crystal & symmetry & system & functional & remark & result \\
\hline
Fe atom dissolved interstitially in amorphous Al$_{2}$O$_{3}$ & - & averaged over cells with only the lowest-energy site of each counted & r2SCAN+rVV10 on r2SCAN geometries & not checked against measurements; a learned potential made the glass & transition level above valence band (+3/+2) 0.73 eV; transition level above valence band (+2/+1) 3.00 eV; transition level above valence band (+1/0) 3.67 eV; transition level above valence band (0/-1) 3.74 eV \\
N/α-quartz SiO$_{2}$(0001) (single adatom, bare siloxane-terminated surface) & - & - & r2SCAN+rVV10 & not checked against measurements; one such structure, met by chance & adsorption energy from the free atom, once it has entered or rearranged the surface -0.168 eV \\
aluminium nitride (AlN) & - & oxygen-on-nitrogen substitution, total magnetization (μB): 1 for q = 0, 0 for q = -1 & HISS & one charge is never the lowest (negative U); this method missed its lab check & transition level above valence band (0/-1) 5.58 eV; transition level below conduction band (0/-1) 1.04 eV \\
In-Ga-O in the amorphous phase (In:Ga at. ratio 1:2) & - & O atom (bonded to 3 Ga at 1.86 to 1.94 Å), quenched sample no. 6, free of defects & HSE06 on r2SCAN geometries & such values missed their lab check; a learned potential made the glass & quadrupole coupling C_Q of ¹⁷O 6.12 MHz \\
zinc-blende ZnS(110) with as many H$_{2}$S as top-layer Zn, one in three dissociated to SH and H & - & Cl atom (in Cl4Hf; bonded to Hf, and to Zn of the surface) of reacted HfCl4 (turned into Cl4H2HfS (with H2S from the slab, on S and Zn)), θ = 0.82 nm⁻² & HSE06 ΔSCF on r2SCAN+rVV10 geometries & its lab check passed, but had no case like this; the surface is metastable, as it has a lower form; other products may be lower & core-level Cl 2p3/2 binding energy (from the vacuum level of the adsorbate-free surface, calibrated to one measured line) 203.61 eV \\
tetragonal SrTiO3 & I4/mcm & Cr on Ti's site, charge +1, spin 1/2, about C1 symmetry, nucleus: Cr with 6 O at 1.75 to 2.11 Å, part of the defect and with the most spin & PBEsol on HSE06 geometries & transition-metal guests' couplings missed their lab check; some of the distortion may be the host's own; the orbital term is left out, and may be large & isotropic ⁵³Cr hyperfine coupling a 25.8 MHz; axial ⁵³Cr hyperfine coupling b (A∥ = a + 2b) 23.6 MHz \\
alpha-aluminum(III) oxide & - & vacant oxygen site next to a zinc-on-aluminum substitution, charge 0, spin 1/2, about C1 symmetry, nucleus: Al with 5 O at 1.79 to 1.98 Å, 2.79 Å from the atom with the most spin & DD-PBE0 on HSE06 geometries & the isotropic part lacks core polarization & isotropic ²⁷Al hyperfine coupling a 21.5 MHz; axial ²⁷Al hyperfine coupling b (A∥ = a + 2b) 4.96 MHz \\
amorphous In-Ga-Zn oxide (In:Ga:Zn = 2:1:2) & - & Zn atom (neighbours O at 1.90, 1.97 and 1.99 Å; H at 1.84 Å; nearest metal In at 2.97 Å; 1.84 Å from the defect) at an O vacancy holding two H (charge +2; as one H on metal and a hydroxyl; the missing O was bonded to 3 In and 1 Zn; nearest metals Zn at 1.9 Å, In at 2.1 Å, In at 2.2 Å, Ga at 3.7 Å and In at 3.8 Å) & LAK ΔSCF on r2SCAN geometries & not checked against measurements; a learned potential made the glass; without the cell's charged background, about 0.2 eV higher per unit of positive charge & core-level Zn 2p binding-energy shift (relative to its element's mean in the defect-free film) 0.71 eV \\